Nb3Co2B6 (space group C2/m)
functional: r2SCAN
ΔEf: -0.65 eV per atom

LiPd2In (space group I4/mmm)
functional: r2SCAN
ΔEf: -0.63 eV per atom